Relaxed structures from a DFT study of a Si vacancy near the interface of Si3N4 on Si(001)

They can include metastable forms and reference structures, such as a clean host or a free molecule. Learned potentials proposed many of the starting structures, and made any amorphous part.

A periodic cell (H18N72Si162, charge -1, net moment 1 μB), relaxed in HSE06:
252
Lattice="11.5491 0 0 0 11.5491 0 0.5542 0.4135 28.1478" pbc="T T T"
N 6.871 3.541 0.033
Si 6.561 8.952 0.03
N 11.415 5.021 0.106
N 6.554 10.637 0.126
H 0.091 5.996 0.252
N 4.043 3.951 0.456
N 4.154 0.227 0.577
Si 9.709 0.459 0.792
Si 9.93 4.563 0.983
Si 9.721 8.476 0.956
Si 2.491 3.472 1.136
Si 5.641 3.808 1.204
Si 2.548 11.527 1.237
Si 2.824 7.734 1.34
Si 5.642 11.415 1.41
Si 5.215 7.843 1.552
Si 9.966 2.373 2.208
Si 2.132 5.668 2.333
Si 9.779 6.401 2.368
Si 5.885 5.814 2.499
Si 9.635 10.209 2.475
Si 5.988 1.924 2.565
Si 2.171 9.647 2.583
Si 2.272 1.818 2.696
Si 5.717 9.684 2.933
Si 8.033 2.17 3.707
Si 0.194 6.063 3.686
Si 0.204 2.16 3.772
Si 7.875 6.056 3.753
Si 0.101 9.888 3.764
Si 3.968 5.779 3.878
Si 7.831 9.852 3.949
Si 4.148 1.94 4.049
Si 3.843 9.743 4.227
Si 0.185 4.12 5.093
Si 7.927 4.088 5.097
Si 0.173 7.923 5.131
Si 0.167 0.24 5.176
Si 7.893 0.285 5.207
Si 7.854 7.882 5.228
Si 4.046 3.937 5.293
Si 3.95 7.7 5.312
Si 4.005 0.136 5.49
Si 6.022 4.04 6.545
Si 9.827 4.074 6.489
Si 9.812 7.839 6.534
Si 9.81 0.206 6.572
Si 2.06 4.04 6.55
Si 2.021 7.846 6.607
Si 5.934 7.837 6.589
Si 2.008 0.217 6.676
Si 6.018 0.199 6.671
Si 9.81 2.182 7.891
Si 9.812 5.934 7.941
Si 5.977 9.763 7.949
Si 9.807 9.776 7.876
Si 2.033 2.167 7.975
Si 5.98 2.16 7.967
Si 2.048 5.932 7.958
Si 5.971 5.931 7.953
Si 2.063 9.776 7.95
Si 4.007 2.162 9.277
Si 7.916 2.179 9.298
Si 11.675 2.182 9.33
Si 7.883 5.932 9.32
Si 4.008 5.953 9.275
Si 7.915 9.748 9.277
Si 4.019 9.785 9.271
Si 11.685 9.755 9.29
Si 11.712 5.92 9.35
Si 7.931 0.189 10.53
Si 4.015 0.19 10.565
Si 11.669 0.183 10.551
Si 3.998 4.067 10.679
Si 7.91 7.846 10.682
Si 11.689 7.849 10.696
Si 4.014 7.857 10.659
Si 7.859 4.057 10.756
Si 11.731 4.053 10.785
Si 6.003 0.22 11.824
Si 2.043 0.209 11.854
Si 9.795 11.686 11.948
Si 2.084 7.875 12.035
Si 5.957 7.865 12.005
Si 2.154 4.054 12.146
Si 5.868 4.052 12.097
Si 9.793 4.065 12.118
Si 9.792 7.789 12.108
Si 5.986 9.889 13.197
Si 5.87 2.022 13.318
Si 9.802 2.049 13.294
Si 9.785 9.777 13.338
Si 2.06 9.89 13.251
Si 2.151 2.009 13.35
Si 2.091 6.018 13.524
Si 5.935 5.998 13.479
Si 9.803 5.916 13.616
Si 4.043 10.459 14.377
Si 7.841 2 14.551
Si 11.734 2.015 14.61
Si 4.021 1.342 14.677
Si 7.841 9.775 14.657
Si 11.713 9.801 14.675
Si 4.03 6.547 14.761
Si 7.797 5.843 14.94
Si 11.779 5.915 15.009
Si 4.112 8.688 15.889
Si 7.777 11.718 15.972
Si 11.667 11.712 16.025
Si 7.832 3.718 16.108
Si 11.796 3.767 16.143
Si 7.763 7.899 16.118
Si 11.842 8.005 16.214
Si 3.983 1.691 17.028
H 9.615 9.821 17.13
Si 9.685 0.676 17.283
Si 9.808 3.164 17.274
Si 9.74 8.328 17.285
Si 5.892 8.584 17.427
Si 2.347 8.742 17.381
Si 1.978 0.303 17.498
Si 5.966 11.753 17.531
Si 6.209 2.978 17.736
Si 1.824 3.09 17.849
N 6.035 10.129 18.223
N 2.1 10.263 18.28
N 2.768 7.436 18.475
N 6.649 1.407 18.628
N 1.276 1.519 18.589
H 6.296 6.581 18.559
N 5.607 7.328 18.596
H 11.594 7.18 18.846
N 9.794 3.964 18.892
N 6.668 4.251 18.955
N 1.329 4.423 18.98
H 6.753 10.092 18.954
Si 4.164 6.794 19.336
N 4.02 5.059 19.401
Si 9.874 11.157 19.435
Si 1.367 7.326 19.486
N 11.104 9.905 19.459
Si 9.81 8.713 19.604
Si 8.23 4.041 19.715
Si 11.319 4.196 19.782
Si 1.224 10.148 19.799
N 8.7 10.036 20.093
Si 0.6 1.295 20.171
Si 5.366 4.239 20.151
Si 2.478 4.865 20.228
Si 6.521 1.651 20.322
N 10.512 0.778 20.458
N 1.632 8.712 20.517
H 9.896 1.55 20.689
N 5.127 2.635 20.686
N 7.848 2.651 20.745
N 0.413 2.875 20.721
N 1.767 6.321 20.761
H 4.008 10.238 20.897
N 1.526 11.501 20.877
N 9.31 7.769 20.995
N 8.394 5.08 21.108
N 4.169 7.154 21.131
H 6.098 8.609 21.135
N 10.96 5.078 21.279
H 6.524 5.727 21.546
Si 2.589 7.706 21.489
N 6.031 0.546 21.589
N 5.774 5.053 21.632
Si 8.344 9.207 21.593
Si 9.611 6.164 21.688
N 3.086 4.359 21.793
N 6.62 9.205 21.773
N 3.993 10.407 21.903
Si 11.238 3.525 22.09
Si 8.293 3.657 22.066
Si 4.883 1.772 22.164
Si 4.292 5.681 22.169
Si 2.64 11.468 22.239
Si 5.705 10.56 22.329
N 3.167 1.566 22.373
H 11.6 8.727 22.433
N 9.775 2.859 22.472
Si 2.502 3.103 22.83
H 11.013 11.595 22.812
N 11.314 7.969 23.038
N 2.421 8.077 23.084
N 0.824 3.059 23.244
N 8.976 9.558 23.223
N 9.293 6.435 23.429
N 5.435 2.025 23.827
N 7.965 3.84 23.775
Si 9.825 8.102 23.815
N 2.1 10.841 23.82
N 10.892 11.547 23.823
N 8.223 0.963 23.889
N 4.237 5.94 23.886
Si 1.116 7.428 23.909
Si 9.088 2.445 23.96
N 6.06 10.811 24.035
N 1.376 5.789 24.087
H 4.434 7.925 24.249
Si 9.232 11.095 24.182
Si 2.667 9.246 24.294
N 3.092 3.526 24.367
Si 6.584 0.877 24.451
H 0.621 5.276 24.531
Si 8.404 5.357 24.505
Si 2.846 5.199 24.727
N 4.295 8.826 24.696
Si 0.803 11.547 24.774
Si 11.979 2.749 24.856
N 7.048 6.316 24.907
Si 5.499 5.646 25.006
N 10.273 2.522 25.121
Si 4.469 2.795 25.068
N 1.404 8.435 25.302
Si 5.551 9.765 25.307
N 1.294 1.491 25.544
N 10.102 8.413 25.543
N 5.235 4.147 25.784
N 11.953 4.097 25.909
N 8.807 10.84 25.859
N 9.138 4.928 26.037
N 11.899 10.717 26.145
N 6.572 1.006 26.198
Si 11.667 9.043 26.243
N 3.928 1.731 26.319
Si 10.317 3.752 26.275
N 6.981 8.843 26.298
Si 8.824 9.23 26.35
N 2.819 5.339 26.475
Si 6.761 7.078 26.456
N 4.748 10.57 26.546
N 5.185 6.524 26.558
Si 2.311 1.721 26.942
Si 5.037 0.63 27.004
H 4.017 10.044 27
Si 7.998 11.938 27.034
Si 4.442 5.066 27.058
Si 1.429 4.58 27.158
H 10.266 3.281 27.662
Si 8.586 5.103 27.696
N 7.771 6.592 27.716
Si 11.998 11.077 27.819
N 9.027 1.33 27.907
N 2.07 3.189 27.938
N 11.605 9.252 28.015
N 2.033 11.891 28.002
H 7.765 2.989 28.124
H 8.37 7.327 28.079
H 2.996 8.337 28.059
N 8.844 9 28.058

A periodic cell (H18N72Si162, net moment 2 μB), relaxed in HSE06:
252
Lattice="11.5491 0 0 0 11.5491 0 0.5542 0.4135 28.1478" pbc="T T T"
N 6.862 3.543 0.031
Si 6.553 8.956 0.041
N 11.404 5.026 0.11
N 6.546 10.642 0.131
H 0.08 6.002 0.255
N 4.036 3.952 0.46
N 4.148 0.233 0.583
Si 9.703 0.461 0.796
Si 9.921 4.566 0.989
Si 9.713 8.477 0.962
Si 2.485 3.473 1.141
Si 5.635 3.809 1.205
Si 2.542 11.528 1.242
Si 2.82 7.733 1.339
Si 5.636 11.418 1.415
Si 5.209 7.844 1.557
Si 9.964 2.374 2.209
Si 2.13 5.667 2.333
Si 9.775 6.404 2.372
Si 5.883 5.813 2.498
Si 9.632 10.211 2.478
Si 5.986 1.926 2.565
Si 2.168 9.645 2.583
Si 2.271 1.818 2.7
Si 5.715 9.685 2.936
Si 8.033 2.168 3.705
Si 0.194 6.061 3.683
Si 0.203 2.159 3.771
Si 7.872 6.055 3.753
Si 0.1 9.887 3.762
Si 3.967 5.776 3.875
Si 7.829 9.851 3.949
Si 4.149 1.938 4.049
Si 3.84 9.741 4.227
Si 0.19 4.119 5.088
Si 7.93 4.086 5.092
Si 0.178 7.92 5.125
Si 0.17 0.238 5.172
Si 7.895 0.283 5.204
Si 7.856 7.88 5.225
Si 4.051 3.935 5.29
Si 3.954 7.697 5.308
Si 4.008 0.134 5.489
Si 2.066 4.036 6.545
Si 6.028 4.037 6.541
Si 9.833 4.069 6.479
Si 9.819 7.833 6.524
Si 9.814 0.202 6.566
Si 2.025 7.841 6.6
Si 5.938 7.835 6.584
Si 2.011 0.213 6.672
Si 6.022 0.196 6.667
Si 9.819 2.178 7.881
Si 2.058 5.927 7.95
Si 5.982 5.929 7.946
Si 9.823 5.927 7.928
Si 2.069 9.77 7.943
Si 5.984 9.759 7.942
Si 9.818 9.768 7.864
Si 2.042 2.163 7.968
Si 5.988 2.158 7.961
Si 4.016 2.157 9.269
Si 7.928 2.175 9.287
Si 11.683 2.176 9.321
Si 4.02 5.949 9.264
Si 7.898 5.928 9.308
Si 11.721 5.911 9.337
Si 7.928 9.737 9.26
Si 11.694 9.746 9.281
Si 4.026 9.778 9.262
Si 7.954 0.178 10.505
Si 11.682 0.176 10.537
Si 4.027 0.183 10.553
Si 4.028 7.85 10.649
Si 4.012 4.064 10.667
Si 7.874 4.055 10.742
Si 7.927 7.839 10.671
Si 11.699 7.836 10.682
Si 11.745 4.047 10.773
Si 2.054 0.204 11.842
Si 6.028 0.193 11.791
Si 9.81 11.676 11.933
Si 5.976 7.847 11.989
Si 2.093 7.862 12.016
Si 5.886 4.048 12.081
Si 2.17 4.058 12.131
Si 9.807 4.064 12.104
Si 9.808 7.786 12.101
Si 2.074 9.875 13.225
Si 6.023 9.869 13.174
Si 2.17 2.014 13.331
Si 5.912 2 13.268
Si 9.816 2.044 13.269
Si 9.818 9.775 13.334
Si 2.104 6.014 13.516
Si 5.935 5.988 13.473
Si 9.805 5.911 13.606
Si 4.068 10.415 14.329
Si 7.86 1.97 14.533
Si 4.066 1.292 14.583
Si 11.75 2.031 14.583
Si 7.873 9.74 14.643
Si 11.75 9.815 14.673
Si 4.035 6.534 14.767
Si 7.797 5.828 14.932
Si 11.783 5.958 14.994
Si 4.123 8.683 15.886
Si 7.877 11.684 15.952
Si 11.748 11.748 16.009
Si 7.799 3.686 16.086
Si 11.707 3.803 16.092
Si 7.783 7.874 16.119
Si 11.853 8.036 16.227
Si 4.189 1.491 16.921
H 9.607 9.827 17.13
Si 9.756 0.673 17.292
Si 9.766 3.149 17.299
Si 9.748 8.336 17.295
Si 5.905 8.541 17.418
Si 2.359 8.775 17.386
Si 2.027 0.369 17.541
Si 6.111 11.68 17.528
Si 6.235 2.897 17.751
Si 1.631 3.179 17.866
N 6.082 10.079 18.227
N 2.116 10.322 18.286
H 6.27 6.529 18.542
N 2.761 7.461 18.477
N 1.309 1.582 18.618
N 5.597 7.289 18.584
N 6.669 1.368 18.655
N 9.744 3.973 18.9
N 6.606 4.199 18.937
H 11.586 7.227 18.855
N 1.243 4.489 18.99
H 6.774 10.023 18.982
Si 4.146 6.787 19.336
N 3.965 5.049 19.395
Si 9.887 11.165 19.45
Si 1.36 7.362 19.494
N 11.114 9.914 19.466
Si 9.811 8.724 19.614
Si 8.178 4.041 19.727
Si 11.253 4.229 19.812
Si 1.23 10.178 19.811
Si 5.303 4.212 20.15
N 8.707 10.055 20.1
Si 0.604 1.327 20.204
Si 2.428 4.888 20.246
Si 6.506 1.637 20.35
N 10.518 0.803 20.456
N 1.656 8.745 20.516
H 9.896 1.564 20.712
N 5.091 2.605 20.678
N 11.942 2.912 20.729
N 7.815 2.661 20.76
N 1.74 6.352 20.771
H 4.003 10.261 20.905
N 1.526 11.529 20.885
N 9.289 7.78 20.993
N 8.355 5.092 21.105
N 4.158 7.149 21.128
H 6.083 8.596 21.158
N 10.919 5.099 21.299
H 6.499 5.694 21.525
Si 2.588 7.727 21.498
N 6.021 0.542 21.608
N 5.738 5.032 21.614
Si 8.336 9.22 21.601
Si 9.572 6.182 21.698
N 3.054 4.364 21.792
N 6.611 9.214 21.769
N 3.981 10.413 21.913
Si 11.217 3.544 22.112
Si 8.269 3.669 22.078
Si 4.864 1.766 22.181
Si 4.272 5.679 22.174
Si 5.693 10.557 22.349
Si 2.632 11.473 22.263
N 3.15 1.572 22.39
N 9.753 2.867 22.471
H 11.589 8.755 22.467
Si 2.484 3.108 22.844
H 11.005 11.597 22.821
N 11.3 7.973 23.041
N 2.411 8.083 23.091
N 8.969 9.569 23.224
N 0.807 3.063 23.251
N 9.267 6.45 23.432
N 5.424 2.028 23.834
N 7.95 3.852 23.782
Si 9.813 8.112 23.825
N 2.087 10.841 23.83
N 10.882 11.554 23.831
N 8.211 0.97 23.892
N 4.225 5.942 23.886
Si 1.103 7.431 23.914
Si 9.071 2.452 23.967
N 6.05 10.812 24.048
N 1.363 5.792 24.09
Si 9.221 11.104 24.191
H 4.424 7.928 24.257
Si 2.656 9.247 24.311
N 3.082 3.534 24.372
Si 6.573 0.88 24.463
Si 8.388 5.369 24.517
H 0.614 5.283 24.551
Si 2.833 5.206 24.737
N 4.287 8.83 24.701
Si 0.791 11.552 24.786
Si 11.964 2.752 24.868
N 7.032 6.326 24.913
Si 5.486 5.653 25.013
N 10.258 2.534 25.122
Si 4.458 2.8 25.077
N 1.391 8.436 25.307
Si 5.543 9.766 25.323
N 1.283 1.495 25.55
N 10.089 8.419 25.548
N 5.223 4.154 25.788
N 11.943 4.103 25.915
N 8.794 10.845 25.863
N 9.13 4.94 26.041
N 6.562 1.013 26.205
N 11.888 10.719 26.152
N 3.917 1.735 26.324
Si 10.305 3.762 26.28
N 6.969 8.848 26.304
Si 11.656 9.045 26.252
Si 8.811 9.236 26.358
N 2.807 5.345 26.48
Si 6.747 7.085 26.465
N 5.17 6.531 26.563
N 4.735 10.576 26.552
Si 5.027 0.636 27.012
Si 2.301 1.724 26.951
H 4.009 10.05 27.016
Si 7.989 11.944 27.042
Si 4.43 5.072 27.065
Si 1.419 4.584 27.166
H 10.25 3.284 27.664
Si 8.576 5.11 27.703
N 7.759 6.597 27.721
Si 11.991 11.078 27.828
N 9.023 1.333 27.909
N 2.061 3.193 27.943
N 11.597 9.252 28.021
N 2.026 11.893 28.007
H 7.76 2.992 28.122
H 8.358 7.333 28.086
H 2.993 8.335 28.059
N 8.835 9.004 28.064

A periodic cell (H18N72Si162, charge -2), relaxed in HSE06:
252
Lattice="11.5491 0 0 0 11.5491 0 0.5542 0.4135 28.1478" pbc="T T T"
N 6.87 3.541 0.031
Si 6.56 8.951 0.029
N 11.413 5.021 0.102
N 6.553 10.637 0.123
H 0.094 5.994 0.256
N 4.042 3.951 0.455
N 4.154 0.227 0.573
Si 9.708 0.459 0.793
Si 9.928 4.563 0.982
Si 9.72 8.477 0.955
Si 2.49 3.474 1.135
Si 5.64 3.809 1.204
Si 2.547 11.529 1.236
Si 2.823 7.737 1.341
Si 5.642 11.416 1.408
Si 5.214 7.843 1.552
Si 9.965 2.373 2.209
Si 2.133 5.67 2.337
Si 9.778 6.401 2.368
Si 5.885 5.814 2.501
Si 9.635 10.209 2.476
Si 5.987 1.925 2.565
Si 2.171 9.65 2.584
Si 2.272 1.82 2.696
Si 5.719 9.685 2.931
Si 8.031 2.172 3.71
Si 0.194 6.064 3.69
Si 0.204 2.162 3.774
Si 7.875 6.057 3.756
Si 0.101 9.889 3.768
Si 3.969 5.78 3.882
Si 7.831 9.854 3.951
Si 4.147 1.941 4.051
Si 3.845 9.745 4.228
Si 0.185 4.121 5.098
Si 7.927 4.089 5.103
Si 0.173 7.924 5.136
Si 0.167 0.243 5.179
Si 7.893 0.286 5.21
Si 7.854 7.883 5.232
Si 4.047 3.938 5.297
Si 3.951 7.703 5.316
Si 4.006 0.138 5.493
Si 9.828 4.075 6.496
Si 9.811 7.841 6.54
Si 9.81 0.209 6.577
Si 2.061 4.041 6.557
Si 6.022 4.041 6.552
Si 2.022 7.847 6.612
Si 5.934 7.838 6.595
Si 2.009 0.218 6.68
Si 6.018 0.2 6.676
Si 9.811 2.183 7.902
Si 9.813 5.936 7.949
Si 9.808 9.78 7.881
Si 2.034 2.167 7.983
Si 5.98 2.161 7.976
Si 2.05 5.933 7.966
Si 5.97 5.932 7.962
Si 2.063 9.779 7.956
Si 5.978 9.765 7.955
Si 4.008 2.166 9.288
Si 7.915 2.183 9.31
Si 11.677 2.186 9.342
Si 7.884 5.935 9.328
Si 4.009 5.954 9.288
Si 7.917 9.747 9.284
Si 4.019 9.784 9.278
Si 11.685 9.753 9.296
Si 11.713 5.924 9.359
Si 7.928 0.189 10.539
Si 4.015 0.189 10.572
Si 11.672 0.182 10.559
Si 3.999 4.067 10.694
Si 7.9 7.848 10.693
Si 4.015 7.862 10.671
Si 11.702 7.852 10.709
Si 7.853 4.062 10.77
Si 11.74 4.058 10.797
Si 6 0.215 11.837
Si 2.045 0.203 11.867
Si 5.954 7.846 12.024
Si 9.796 11.685 11.955
Si 5.868 4.08 12.12
Si 9.795 4.073 12.12
Si 9.793 7.786 12.106
Si 2.091 7.853 12.057
Si 2.158 4.082 12.167
Si 5.972 9.879 13.205
Si 2.157 2.017 13.347
Si 5.865 2.031 13.316
Si 9.803 2.054 13.296
Si 9.786 9.772 13.344
Si 2.075 9.879 13.259
Si 5.839 6.016 13.527
Si 9.804 5.922 13.623
Si 2.193 6.03 13.573
Si 4.044 10.431 14.422
Si 7.838 2.005 14.55
Si 11.74 2.017 14.61
Si 4.022 1.332 14.671
Si 7.836 9.768 14.656
Si 11.72 9.792 14.675
Si 7.769 5.85 14.907
Si 11.81 5.918 14.977
Si 4.038 6.233 15.079
Si 4.104 8.576 15.844
Si 7.775 11.717 15.964
Si 11.671 11.708 16.019
Si 7.826 3.733 16.097
Si 11.8 3.779 16.133
Si 7.748 7.889 16.118
Si 11.852 7.994 16.216
Si 3.984 1.704 17.016
H 9.616 9.815 17.132
Si 9.686 0.68 17.271
Si 9.807 3.171 17.258
Si 9.737 8.318 17.27
Si 5.859 8.584 17.409
Si 2.373 8.738 17.369
Si 1.986 0.301 17.492
Si 5.957 11.757 17.517
Si 6.202 2.986 17.721
Si 1.828 3.093 17.835
N 6.017 10.133 18.206
N 2.111 10.261 18.28
N 2.773 7.447 18.493
N 6.642 1.409 18.622
N 1.281 1.519 18.585
H 6.296 6.595 18.555
N 5.619 7.35 18.624
N 9.795 3.964 18.888
H 11.592 7.184 18.851
H 6.743 10.092 18.927
N 6.668 4.252 18.954
N 1.331 4.423 18.979
Si 4.171 6.801 19.333
N 4.023 5.065 19.41
Si 9.878 11.158 19.42
Si 1.368 7.333 19.486
N 11.108 9.905 19.453
Si 9.815 8.71 19.588
Si 8.23 4.04 19.706
Si 11.32 4.196 19.773
Si 1.228 10.148 19.789
Si 5.37 4.243 20.147
N 8.705 10.036 20.085
Si 0.602 1.295 20.16
Si 2.477 4.871 20.223
Si 6.519 1.653 20.31
N 10.514 0.776 20.452
N 1.623 8.716 20.528
H 9.896 1.552 20.667
N 5.128 2.64 20.688
N 7.848 2.65 20.741
N 0.411 2.873 20.717
N 1.762 6.324 20.763
H 4.002 10.219 20.901
N 1.527 11.502 20.874
N 9.316 7.771 20.993
N 8.393 5.08 21.103
N 4.167 7.154 21.139
H 6.111 8.632 21.101
N 10.958 5.077 21.275
H 6.519 5.733 21.547
Si 2.587 7.705 21.487
N 6.032 0.55 21.587
N 5.776 5.052 21.636
Si 8.35 9.211 21.58
Si 9.61 6.163 21.679
N 3.082 4.362 21.793
N 6.623 9.209 21.765
N 3.993 10.407 21.903
Si 11.237 3.525 22.082
Si 8.291 3.657 22.058
Si 4.884 1.776 22.159
Si 4.29 5.682 22.163
Si 2.639 11.47 22.231
Si 5.707 10.563 22.32
N 3.168 1.566 22.373
H 11.601 8.703 22.402
N 9.774 2.861 22.471
Si 2.5 3.104 22.824
H 11.011 11.598 22.808
N 11.316 7.973 23.042
N 2.422 8.076 23.085
N 0.822 3.061 23.241
N 8.975 9.56 23.219
N 9.29 6.437 23.424
N 5.435 2.026 23.826
N 7.964 3.841 23.771
Si 9.824 8.105 23.807
N 2.101 10.842 23.818
N 10.892 11.549 23.82
N 8.223 0.964 23.888
N 4.234 5.94 23.885
Si 1.116 7.43 23.909
Si 9.086 2.447 23.956
N 6.06 10.811 24.031
N 1.374 5.791 24.09
H 4.433 7.927 24.243
Si 9.231 11.095 24.176
Si 2.667 9.248 24.29
Si 6.583 0.878 24.447
N 3.088 3.525 24.366
H 0.617 5.275 24.524
Si 8.403 5.358 24.499
Si 2.844 5.199 24.724
N 4.295 8.825 24.695
Si 0.803 11.547 24.77
Si 11.977 2.749 24.852
N 7.046 6.315 24.905
Si 5.497 5.645 25.002
N 10.271 2.523 25.118
Si 4.467 2.795 25.064
N 1.405 8.436 25.304
Si 5.551 9.767 25.302
N 1.291 1.491 25.542
N 10.101 8.413 25.539
N 5.234 4.146 25.782
N 11.952 4.095 25.909
N 8.806 10.84 25.856
N 9.137 4.929 26.033
N 11.897 10.719 26.141
N 6.572 1.005 26.195
Si 11.666 9.044 26.239
N 3.927 1.731 26.317
Si 10.315 3.752 26.271
N 6.98 8.843 26.296
Si 8.823 9.23 26.346
N 2.818 5.339 26.473
Si 6.76 7.078 26.453
N 4.749 10.571 26.541
N 5.184 6.524 26.557
Si 2.31 1.721 26.939
Si 5.037 0.631 27.002
H 4.018 10.046 26.997
Si 7.998 11.938 27.031
Si 4.441 5.066 27.056
Si 1.428 4.58 27.155
H 10.259 3.28 27.658
Si 8.585 5.103 27.693
N 7.77 6.592 27.712
Si 11.996 11.078 27.816
N 9.027 1.328 27.904
N 2.069 3.189 27.936
N 11.603 9.254 28.011
N 2.033 11.891 27.999
H 7.764 2.989 28.122
H 8.368 7.327 28.078
H 2.997 8.34 28.06
N 8.844 9 28.055
